Simulation summary

According to r2SCAN+rVV10, tetragonal P42/nmc ZrO2 with Y and Mo substituting 6.25% and 3.12% of the cations, respectively (cell and ions relaxed to zero stress, single Zr29Y2MoO64 SQS cell) (remark: this method missed its lab check) has an energy referenced to the polar Pca21 structure of -0.4 meV per formula unit.

At the r2SCAN + dilute-defect thermodynamics level, WSi2 (tungsten silicide) (I4/mmm, no. 139) (W-rich by 0.2 at.%) (remark: this method missed its lab check on diffusion in compounds; may not be converged with the cell's size) shows a Q_eff(V_Si, ⟂ c, 300 °C) = E_f + E_m of 1.33 eV, a Q_eff(V_W, ⟂ c, 300 °C) = E_f + E_m of 11.04 eV and an effective activation energy for Si interstitial-mediated diffusion in the basal plane at 300 °C (formation + migration) of 7.70 eV.

According to PW6B95-D3(BJ)//ωB97X-D3(BJ), the gas-phase ligand exchange MoH2(EtCp)2 + SiH3N(CH3)2 → MoH(N(CH3)2)(EtCp)2 + SiH4 (remark: not checked against measurements) has an enthalpy change of the reaction at 298 K of 71.2 kJ mol⁻¹.

According to HSE06 on r2SCAN geometries, the metal with the most spin at an O vacancy (charge +1) in a-InGaZnO (In:Ga:Zn = 1:1:2) (remark: not checked against measurements; a learned potential made the glass; this method's Ga and In couplings were 30 to 70% too small in two measured radicals; the isotropic part lacks core polarization; such forms are almost never the stable ones; some sites may ionize in a larger cell; some sites aren't minima in HSE06) has a mean isotropic ⁶⁹Ga hyperfine coupling constant over 18 sites where that is Ga of 1396 MHz, a lowest ⁶⁹Ga Fermi-contact hyperfine coupling across 18 sites where that is Ga of 743 MHz, an isotropic ⁶⁹Ga hyperfine coupling, highest of 18 sites where that is Ga of 2078 MHz and a 1σ of the isotropic ⁶⁹Ga HFC over 18 sites where that metal is Ga of 438 MHz.